Computed values

optPBE-vdW predicts that monoclinic As5 Ga2 In4 Sb1 in P2 has a calculated occupied-unoccupied gap of 0.000 eV.
rev-vdW-DF2 gives a neutral vacancy on the indium sublattice (site 3 of 4) in trigonal As1 In4 N3 in P3m1 (32-atom cell) a calculated occupied-unoccupied gap of 0.000 eV.
LDA gives iridium substituting for rhodium in orthorhombic Cu1 Rh1 Se4 Sn1 in Imma (1 in 4) a calculated occupied-unoccupied gap of 0.195 eV.
PBEsol gives platinum substituting for magnesium (site 1 of 2) in beta-magnesium molybdate (1 in 8) a calculated occupied-unoccupied gap of 0.588 eV.
TPSSh gives Pb substituting for In (site 2 of 2) in In4GaAlN6 in R3 (1 in 8) (remark: doubtful: the moment doesn't fit the electron count, so bands are partly filled on this k-mesh) a calculated occupied-unoccupied gap of 0.000 eV, a net magnetic moment of the simulation cell (spin only) of 0.500 Bohr magnetons and a largest local spin magnetic moment μ<sub>spin</sub> of 0.090 Bohr magnetons.
HSE06 gives a neutral In interstitial in In4Al3PAs6 in R3m (42-atom cell) a calculated occupied-unoccupied gap of 0.000 eV.
HSE06 predicts that NaCl-type neodymium phosphide has a calculated occupied-unoccupied gap of 0.000 eV.
HSE06+D3(BJ) gives Lu substituting for Zr (site 3 of 3) in HfZr3S6Se2 in P2/m (1 in 6) a calculated occupied-unoccupied gap of 0.000 eV.